We ran r2SCAN on an O atom (neighbours Zn at 1.92 Å (which has 4 O), In at 2.16 Å (5 O), In at 2.38 Å (4 O), In at 2.41 Å (6 O); 2.63 Å from the defect) at an O vacancy holding one H (charge 0; as H on metal; the missing O was bonded to 2 In and 2 Zn; nearest metals In at 2.1 Å, Zn at 2.4 Å, In at 2.4 Å, Zn at 2.6 Å and Ga at 4.1 Å) in low-density amorphous structure of InGaZnO4 at 5.24 grams per cubic centimetre (remark: not checked against measurements; a learned potential made the glass; this form is never the stable one in HSE06) and found that its contact hyperfine parameter for O-17 is -52.0 MHz, its oxygen-17 principal hyperfine parameter A of smallest magnitude is -40.4 MHz, its ¹⁷O hyperfine coupling Ayy (intermediate-magnitude principal value) is -40.9 MHz and its oxygen-17 principal hyperfine parameter A of largest magnitude is -74.8 MHz.
We ran LAK on r2SCAN geometries on an O atom (neighbours Ga at 1.82 Å (which has 3 O), Ga at 1.91 Å (5 O), Zn at 1.97 Å (5 O); 2.67 Å from the defect) at an O vacancy holding one H (charge 0; as H on metal; the missing O was bonded to 2 Ga and 1 Zn; nearest metals Ga at 1.7 Å, Ga at 1.8 Å, Zn at 2.4 Å, Ga at 2.9 Å and Ga at 3.1 Å) in amorphous Ga-Zn oxide (Ga:Zn = 5:1) (remark: not checked against measurements; a learned potential made the glass; this form is never the stable one in HSE06) and found that its contact hyperfine parameter for O-17 is -30.2 MHz, its oxygen-17 principal hyperfine parameter A of smallest magnitude is -18.0 MHz, its ¹⁷O hyperfine coupling Ayy (intermediate-magnitude principal value) is -18.4 MHz and its oxygen-17 principal hyperfine parameter A of largest magnitude is -54.2 MHz.
We ran r2SCAN on an O atom (neighbours Ga at 1.89 Å (which has 5 O), Ga at 1.98 Å (5 O), In at 2.16 Å (5 O); 2.41 Å from the defect) at interstitial H (charge 0; as H on metal; nearest metals Ga at 1.7 Å, Ga at 2.7 Å, In at 2.9 Å, Ga at 3.0 Å and Ga at 3.1 Å) in a-InGaZnO (In:Ga:Zn = 1:2:1) (remark: a learned potential made the glass; this form is never the stable one in HSE06) and found that its contact hyperfine parameter for O-17 is -20.0 MHz, its oxygen-17 principal hyperfine parameter A of smallest magnitude is -6.3 MHz, its ¹⁷O hyperfine coupling Ayy (intermediate-magnitude principal value) is -6.5 MHz and its oxygen-17 principal hyperfine parameter A of largest magnitude is -47.3 MHz.
We ran HSE06 on r2SCAN geometries on an O atom (neighbours Ga at 1.91 Å (which has 4 O), Ga at 1.91 Å (4 O), Ga at 1.94 Å (5 O); 2.4 Å from the defect) at an O vacancy holding two H (charge +1; as two H on metals; the missing O was bonded to 1 In and 2 Ga; nearest metals Ga at 1.8 Å, In at 2.4 Å, In at 3.1 Å, Ga at 3.3 Å and Ga at 3.4 Å) in amorphous indium-gallium oxide (1:2 In:Ga) (remark: a learned potential made the glass; this form is never the stable one in HSE06) and found that its contact hyperfine parameter for O-17 is -25.3 MHz, its oxygen-17 principal hyperfine parameter A of smallest magnitude is -19.5 MHz, its ¹⁷O hyperfine coupling Ayy (intermediate-magnitude principal value) is -19.7 MHz and its oxygen-17 principal hyperfine parameter A of largest magnitude is -36.6 MHz.
When an O atom (neighbours Zn at 1.98 Å (which has 4 O), Zn at 2.01 Å (4 O), Zn at 2.12 Å (4 O), In at 2.25 Å (5 O); 2.31 Å from the defect) at interstitial H (charge 0; as H on metal; nearest metals Zn at 1.8 Å, Zn at 2.4 Å, Zn at 2.4 Å, Zn at 2.7 Å and Zn at 3.1 Å) in a-InGaZnO (In:Ga:Zn = 1:1:2) is calculated with HSE06 on r2SCAN geometries (remark: a learned potential made the glass; this form is never the stable one in HSE06), the contact hyperfine parameter for O-17 is -46.0 MHz, the oxygen-17 principal hyperfine parameter A of smallest magnitude is -22.0 MHz, the ¹⁷O hyperfine coupling Ayy (intermediate-magnitude principal value) is -22.0 MHz and the oxygen-17 principal hyperfine parameter A of largest magnitude is -93.0 MHz.
We ran r2SCAN on an O atom (neighbours Ga at 1.89 Å (which has 4 O), Zn at 1.97 Å (3 O), In at 2.24 Å (6 O), In at 2.50 Å (6 O); 3.17 Å from the defect) at an O vacancy (charge +1; the missing O was bonded to 2 In, 1 Ga and 1 Zn; nearest metals Zn at 1.9 Å, In at 2.2 Å, Ga at 2.4 Å, In at 2.6 Å and Zn at 3.1 Å) in a-InGaZnO (In:Ga:Zn = 2:1:2) (remark: not checked against measurements; a learned potential made the glass; it may ionize in a larger cell; this form is never the stable one in HSE06) and found that its contact hyperfine parameter for O-17 is -63.1 MHz, its oxygen-17 principal hyperfine parameter A of smallest magnitude is -57.9 MHz, its ¹⁷O hyperfine coupling Ayy (intermediate-magnitude principal value) is -58.2 MHz and its oxygen-17 principal hyperfine parameter A of largest magnitude is -73.2 MHz.
When an O atom (neighbours Ga at 1.81 Å (which has 4 O), Zn at 1.91 Å (3 O), Zn at 1.95 Å (4 O); 5.72 Å from the defect) at an O vacancy holding one H (charge 0; as H on metal; the missing O was bonded to 4 Zn; nearest metals Zn at 1.8 Å, Zn at 1.8 Å, Zn at 2.2 Å, Zn at 2.7 Å and Zn at 3.3 Å) in amorphous gallium-zinc oxide (1:5 Ga:Zn) is calculated with HSE06 on r2SCAN geometries (remark: not checked against measurements; a learned potential made the glass; it may ionize in a larger cell; this form is never the stable one in HSE06), the contact hyperfine parameter for O-17 is -15.9 MHz, the oxygen-17 principal hyperfine parameter A of smallest magnitude is -8.7 MHz, the ¹⁷O hyperfine coupling Ayy (intermediate-magnitude principal value) is -8.9 MHz and the oxygen-17 principal hyperfine parameter A of largest magnitude is -30.1 MHz.
We ran r2SCAN on an O atom (neighbours Ga at 1.83 Å (which has 3 O), Zn at 2.10 Å (4 O), Ga at 2.11 Å (5 O), Zn at 2.11 Å (4 O); 3.21 Å from the defect) at an O vacancy (charge +1; the missing O was bonded to 3 Ga; nearest metals Ga at 1.5 Å, Ga at 2.0 Å, Ga at 2.9 Å, Zn at 3.4 Å and Ga at 3.5 Å) in amorphous gallium-zinc oxide (2:1 Ga:Zn) (remark: not checked against measurements; a learned potential made the glass; this form is never the stable one in HSE06) and found that its contact hyperfine parameter for O-17 is -36.4 MHz, its oxygen-17 principal hyperfine parameter A of smallest magnitude is -17.2 MHz, its ¹⁷O hyperfine coupling Ayy (intermediate-magnitude principal value) is -17.4 MHz and its oxygen-17 principal hyperfine parameter A of largest magnitude is -74.8 MHz.
We ran r2SCAN on an O atom (neighbours Ga at 1.81 Å (which has 4 O), Zn at 1.99 Å (4 O), Zn at 2.01 Å (3 O); 2.86 Å from the defect) at an O vacancy holding one H (charge 0; as H on metal; the missing O was bonded to 1 Ga and 3 Zn; nearest metals Ga at 1.9 Å, Zn at 2.4 Å, Zn at 2.6 Å, Ga at 2.8 Å and Zn at 2.9 Å) in amorphous gallium-zinc oxide (1:1 Ga:Zn) (remark: not checked against measurements; a learned potential made the glass; this form is never the stable one in HSE06) and found that its contact hyperfine parameter for O-17 is -45.1 MHz, its oxygen-17 principal hyperfine parameter A of smallest magnitude is -32.1 MHz, its ¹⁷O hyperfine coupling Ayy (intermediate-magnitude principal value) is -32.2 MHz and its oxygen-17 principal hyperfine parameter A of largest magnitude is -71.2 MHz.
We ran r2SCAN on an O atom (neighbours Ga at 1.90 Å (which has 3 O), Ga at 1.90 Å (4 O), In at 2.18 Å (5 O), In at 2.53 Å (6 O); 3.23 Å from the defect) at an O vacancy holding one H (charge 0; as H on metal; the missing O was bonded to 1 Ga and 3 Zn; nearest metals Zn at 1.7 Å, Ga at 1.8 Å, Zn at 2.0 Å, In at 3.2 Å and Ga at 3.5 Å) in a-InGaZnO (In:Ga:Zn = 3:2:1) (remark: not checked against measurements; a learned potential made the glass; this form is never the stable one in HSE06) and found that its contact hyperfine parameter for O-17 is -35.4 MHz, its oxygen-17 principal hyperfine parameter A of smallest magnitude is -22.8 MHz, its ¹⁷O hyperfine coupling Ayy (intermediate-magnitude principal value) is -22.8 MHz and its oxygen-17 principal hyperfine parameter A of largest magnitude is -60.6 MHz.
We ran LAK on r2SCAN geometries on an O atom (neighbours Ga at 1.90 Å (which has 3 O), Ga at 1.93 Å (4 O), Zn at 2.11 Å (4 O), Ga at 2.21 Å (5 O); 2.8 Å from the defect) at an O vacancy (charge +1; the missing O was bonded to 1 Ga and 3 Zn; nearest metals Zn at 1.4 Å, Ga at 1.6 Å, Ga at 3.2 Å, Zn at 3.2 Å and Ga at 3.6 Å) in amorphous In-Ga-Zn oxide (In:Ga:Zn = 1:3:2) (remark: not checked against measurements; a learned potential made the glass; this form is never the stable one in HSE06) and found that its contact hyperfine parameter for O-17 is -38.0 MHz, its oxygen-17 principal hyperfine parameter A of smallest magnitude is -28.2 MHz, its ¹⁷O hyperfine coupling Ayy (intermediate-magnitude principal value) is -28.5 MHz and its oxygen-17 principal hyperfine parameter A of largest magnitude is -57.2 MHz.
We ran r2SCAN on an O atom (neighbours Ga at 1.94 Å (which has 5 O), Ga at 2.00 Å (4 O), Zn at 2.02 Å (5 O), Zn at 2.06 Å (5 O); 2.85 Å from the defect) at an O vacancy (charge +1; the missing O was bonded to 3 Ga; nearest metals Ga at 1.8 Å, Ga at 2.0 Å, Ga at 2.2 Å, Ga at 3.1 Å and Zn at 3.1 Å) in amorphous In-Ga-Zn oxide (In:Ga:Zn = 1:4:1) (remark: not checked against measurements; a learned potential made the glass; it may ionize in a larger cell; this form is never the stable one in HSE06) and found that its contact hyperfine parameter for O-17 is -109 MHz, its oxygen-17 principal hyperfine parameter A of smallest magnitude is -101 MHz, its ¹⁷O hyperfine coupling Ayy (intermediate-magnitude principal value) is -101 MHz and its oxygen-17 principal hyperfine parameter A of largest magnitude is -125 MHz.